According to MACE-MPA-0 (machine-learned potential), MnCu2 (#63) has a volume of 13 Å³/atom.
According to r2SCAN meta-GGA, Ti2Fe2Ir2SnAl (#115) (uniaxial [110] strain of -2%) has a mean transverse strain of 0.675 %.
According to DSH, Ca2LaBiO6 (#148) has a theoretical band gap of 4.8 eV.
According to r2SCAN meta-GGA, Ti6Nb3FeIr2 (#65) has a magnetic moment of 0.0 μB/atom.
According to PET-MAD-S 1.6 (machine-learned potential), PbInAlF6 (P312) has a volume of 18 Å³/atom.
At the HSE06@PBE level, MoWO6 (P4mm) (-0.8% uniaxial strain along [110]) shows a theoretical smallest direct gap of 1.617 eV.
At the r2SCAN meta-GGA level, Ti2MnIn (P4/mmm) (at 8 GPa) shows a density of states within about 0.2 eV of the Fermi level of 0.372 states/eV per atom and a mean Fermi velocity of 2.650 10⁵ m/s.
According to r2SCAN meta-GGA, Rh10SnGe5 (#6) (ε_biax = +3% in the (001) plane, all other strains zero) has a density of states within about 0.4 eV of the Fermi level of 0.550 states/eV per atom, an energy relative to the unstrained cell of 31.33 meV/atom and a mean in-plane stress, positive in tension of 10.49 GPa.
At the PET-OMat-S (machine-learned potential) level, CoPt2PdGe4 (#6) shows a shear modulus (Hill average) of 51.41 GPa, a Young's modulus (Hill average) of 137.1 GPa, a Poisson's ratio (Hill average) of 0.333, a longitudinal speed of sound in a polycrystal of 4.313 km/s, a transverse speed of sound in a polycrystal of 2.158 km/s and an elastic Debye temperature of 286.6 K.
According to rev-vdW-DF2, WCo4 (#87) (remark: doubtful: it includes the strain energy of another functional's geometry) has a formation energy of 0.0 eV/atom.
At the r2SCAN meta-GGA level, LaHf5N4 (#12) shows a formation energy of -1.4 eV/atom.
According to SCAN+rVV10, CSe2 (#136) (remark: doubtful: it relaxed to a cell whose proportions differ from the given one's by over 8%) has a volume of 30 Å³/atom.
According to HSE06 hybrid DFT, Hf4TeSe3 (C2) (-1.6% biaxial strain in the (010) plane) has a theoretical band gap of 0.0 eV.
According to OFR2, Mg2Hf2SnO8 (#12) has an electron effective mass of 0.43 m_e.
At the PET-MAD-S 1.6 (machine-learned potential) level, HfPtSe2Te2 (C2/m) (remark: doubtful: it includes the strain energy of another functional's geometry) shows a formation energy of -0.8 eV/atom.
According to DFT (PBEsol), La4PSbAs2 (#65) ((001) in-plane biaxial strain of -0.75%) has a volume of 29 Å³/atom.
According to MS-PBEl, Ba2SnSTe2Se (#71) has a formation energy of -1.2 eV/atom.
According to GW (G0W0@PBEsol), CsCl-type RuSi (remark: doubtful: the k-mesh, or the interpolation on it, may be too coarse) has a density of states within about 0.2 eV of the Fermi level of 0.083 states/eV per atom.
At the HSE06 hybrid DFT level, IrCuHgGa (#119) (remark: doubtful: it includes the strain energy of another functional's geometry) shows a formation energy of 0.0 eV/atom.
At the evGW@r²SCAN level, C2N2 (#61) (ε_biax = +2% in the (001) plane, all other strains zero) shows a theoretical band gap of 10.1 eV.
According to DFT (PBEsol), Ta2NiSi2 (#127) has an elastic constant C33 of 280.1 GPa, an elastic constant C44 of 149.7 GPa, a Poisson's ratio (Hill average) of 0.304, a longitudinal speed of sound in a polycrystal of 5.574 km/s, a transverse speed of sound in a polycrystal of 2.956 km/s and an elastic Debye temperature of 407.2 K.
According to rev-vdW-DF2, Zr2Pt2Se7Te (#156) (+1.2% shear deformation between [1-100] and [11-20]) has a density of states within about 0.4 eV of the Fermi level of 0.289 states/eV per atom, an energy relative to the unstrained cell of 0.475 meV/atom and a shear stress of 0.539 GPa.
According to HSE06 hybrid DFT, TaNb2MoCo8 (#156) has a theoretical band gap of 0.0 eV.
At the r2SCAN meta-GGA level, Cd5ZnSTe5 (#156) shows a volume of 32 Å³/atom.
According to HSE06 hybrid DFT, FeSi2 (#139) has a theoretical band gap of 0.0 eV. In the lab, FeSi2 (β, Cmce) shows a band gap of 0.85 eV (direct, approximate).
At the r2SCAN meta-GGA level, Cs5AuAs2 (#166) shows a bulk modulus of 17 GPa.
According to r²SCAN+D3(BJ), NbSn4S6Se4 (#156) has a formation energy of -0.6 eV/atom.
According to PET-OMAD-S (machine-learned potential), GeSnSTe (R3m) (+1.8% shear strain between [11-20] and [0001]) has an energy relative to the unstrained cell of 0.806 meV/atom and a shear stress of 0.579 GPa.
According to DFT (PBEsol), B2 CoFe (Pm-3m) (remark: doubtful) has an energy relative to the C2/m structure of -121.2 meV/atom.
According to DFT (PBEsol), La2Fe3ZnSb4 (#115) has a volume of 20 Å³/atom.
According to HSE06 hybrid DFT, Ru3Ni (Imm2) has a transverse speed of sound in a polycrystal of 3.599 km/s and an elastic Debye temperature of 513.8 K.
At the DFT (PBEsol) level, Zn4Sn3SiP8 (#5) ((001) in-plane biaxial strain of +1.2%) shows a volume of 22 Å³/atom.